DFT results

[DFT (r2SCAN)] Ga3 Mg2 Pt1 [P6_3/mmc]: spectral reflectance R(λ) at 450 nm = 62 %, spectral reflectance R(λ) at 550 nm = 67 %, spectral reflectance R(λ) at 633 nm = 64 %, spectral reflectance R(λ) at 650 nm = 63 %
[DFT (r2SCAN)] Pd2 Pt1 Zn3 [P4/mmm]: N(E_F) = 0.19 per eV per atom
[DFT (r2SCAN)] DyAu2In [Fm-3m]: real part of the dielectric constant at a wavelength of 633 nm = -19, imaginary dielectric function ε_2(633 nm) = 11
[DFT (r2SCAN)] F6 K1 Np1 [Fm-3m]: Np magnetic moment = 1.77 μB
[r²SCAN+rVV10] As1 Se4 Te1 [C2/m]: resistivity × MFP, worst axis = 27.1 ×10⁻¹⁶ Ω m²
[DFT (r2SCAN)] Te2 Ti6 V1 [P-62m]: position of the reflectivity dip = 540 nm, reflectance at the dip minimum = 50 %
[r²SCAN shifted to the HSE06 gap] CaAl9ZrO15(BO3) [P63/m]: n(E ⊥ c) at 589 nm = 1.78, n (E ∥ c, λ = 589 nm) = 1.75 [experiment: refractive index 1.816 (painite, at 589 nm, in the basal plane), refractive index 1.787 (painite, at 589 nm, along c)]
[r²SCAN+rVV10] Cl12 Cs4 Cu1 Sb2 [C2/m]: enthalpy of formation = -1.67 eV/atom
[DFT (r2SCAN)] Cs1 F6 Tc1 [R-3m]: formation energy relative to the convex hull = 0.0 meV atom⁻¹, cohesive energy = 4.15 eV/atom, ρ = 3.86 g/cm3
[r²SCAN+rVV10] Br6 Mg1 Tl1 Y1 [P-31c]: enthalpy of formation = -1.71 eV/atom
[r²SCAN+U] F6 Fr2 Li1 Mo1 [Fm-3m]: electron effective mass = 3.70 m₀
[DFT (r2SCAN)] Ag3 Ca3 Zn8 [Immm]: resistivity × MFP, worst axis = 18.5 ×10⁻¹⁶ Ω m²
[hybrid DFT (HSE06)] gallium fluoride [Pnma]: theoretical lowest direct bandgap = 7.71 eV, theoretical SOC-corrected band gap = 7.70 eV [experiment: GaF3 (R-3c): band gap 9.8 eV; GaF3 (rhombohedral, R-3c): band gap 9.6 eV]
[DFT (r2SCAN)] Ir2 Ni2 Rh1 [C2/m]: principal EFG component V_zz at the Ni site = 0.38 ×10²¹ V/m², (V_xx − V_yy)/V_zz at the Ni site = 0.79, absolute value of eQV_zz/h at the nickel nucleus = 1.47 MHz, highest NQR transition frequency for Ni = 0.809 MHz, principal EFG component V_zz at the Rh site = 2.08 ×10²¹ V/m², (V_xx − V_yy)/V_zz at the Rh site = 0.37
[DFT (r2SCAN)] La3Pd2Ga9 [Immm]: principal EFG component V_zz at the Pd site = 1.56 ×10²¹ V/m², (V_xx − V_yy)/V_zz at the Pd site = 0.75, absolute value of eQV_zz/h at the palladium nucleus = 24.8 MHz, highest NQR transition frequency for Pd = 6.85 MHz
[DFT (r2SCAN)] Al1 Ir5 Sc2 Si2 [P4/mbm]: resistivity × MFP, worst axis = 81.4 ×10⁻¹⁶ Ω m²